We ran r2SCAN on a 2D sheet of TiSSe (at the lattice parameters of ZrSSe) and found that its IP is 6.27 eV.

We ran HSE06@PBE on a sheet of GeSe (+6% uniaxial strain along a shortest lattice vector, other dimensions held) and found that its IP is 4.97 eV.

When a sheet of Bi2Sb2SeTe5 (+3% uniaxial strain along a shortest lattice vector) is calculated with PBE+D3(BJ), the IP is 5.22 eV.

We ran HSE06 on a 2D sheet of MoSeTe (remark: doubtful) and found that its IP is 5.14 eV.

We ran HSEsol on a 2D sheet of InSbSeTe₂ (ε_biax = -0.5% in plane) (remark: doubtful) and found that its IP is 5.88 eV.

We ran PW91 on a 2D sheet of HfSe₂ and found that its IP is 5.70 eV.

We ran r2SCAN on a sheet of Zr2SSe3 and found that its IP is 6.17 eV.

When a sheet of TlGaSSe is calculated with BLYP (remark: doubtful), the IP is 5.32 eV.

We ran PBE+D3 on a sheet of SnGeSe4 and found that its IP is 5.83 eV.

We ran PBEsol on a sheet of As4Se3S3 (+4% uniaxial strain along a shortest lattice vector) (remark: doubtful) and found that its IP is 5.47 eV.

We ran HSE06@PBE on a 2D sheet of SnGeSb₄Te₈ (remark: doubtful) and found that its IP is 5.19 eV.

We ran PBE on a 2D sheet of BiSbSeTe₂ (remark: doubtful) and found that its IP is 5.07 eV.

When a sheet of SnSiSSe3 (on the lattice of SnGeSSe3) is calculated with HSE06 (remark: doubtful: this k-mesh is coarse for a metal), the IP is 6.29 eV.

We ran PBEsol on a sheet of Hf3TiSe8 (-0.5% uniaxial strain in its plane, at right angles to a shortest lattice vector) and found that its IP is 5.45 eV.

We ran PBEsol on a 2D sheet of Mo₂SeS₃ (uniaxial strain of -0.8% parallel to the shortest primitive vector) and found that its IP is 5.76 eV.

We ran HSE06 on a 2D sheet of CdBiSbTe₄ (at the lattice parameters of MnBiSbTe₄) and found that its IP is 5.02 eV.

When a 2D sheet of MgSnS₂ (uniaxial strain of +4% parallel to the shortest primitive vector) is calculated with r2SCAN (remark: doubtful), the IP is 6.33 eV.

When a 2D sheet of WMoTe₄ is calculated with r2SCAN, the IP is 4.95 eV.

We ran WC on a 2D sheet of AuBr (uniaxial strain of +6% in the sheet plane, transverse to the shortest primitive vector) and found that its IP is 5.20 eV.

When a 2D sheet of AlNbAs₂Cl₂ (at the lattice parameters of AlNbAs₂Br₂) is calculated with PBEsol (remark: doubtful), the IP is 5.45 eV.

When a sheet of InSe is calculated with HSE06@PBE, the IP is 6.44 eV.

We ran r2SCAN on a 2D sheet of Tl₂Ga₂SSe₃ (remark: doubtful) and found that its IP is 6.62 eV.

We ran PBE on a 2D sheet of ZrSSe (at the lattice parameters of SnSSe) and found that its IP is 5.97 eV.

When a sheet of Sn3Se5S is calculated with HSE03 (remark: doubtful), the IP is 6.61 eV.

When a 2D sheet of SnO is calculated with PBE, the IP is 5.19 eV.

We ran r2SCAN on a 2D sheet of GaTe (at the lattice parameters of GaSe) and found that its IP is 4.61 eV.

When a 2D sheet of Bi₃SbS₃Te₃ is calculated with PBE+D3 (remark: doubtful), the IP is 5.51 eV.

We ran r²SCAN+rVV10 on a 2D sheet of WMoS₃Se (remark: doubtful) and found that its IP is 6.09 eV.

When a 2D sheet of CuAlI₄ (ε_biax = -0.5% in plane) is calculated with PBE, the IP is 4.75 eV.

We ran PBEsol+SOC on a 2D sheet of CuBr and found that its IP is 5.20 eV.

We ran RPBE on a 2D sheet of BiSbTe₃ (remark: doubtful) and found that its IP is 5.16 eV.

When a 2D sheet of CrMoO₆ is calculated with PBEsol (remark: doubtful), the IP is 8.67 eV.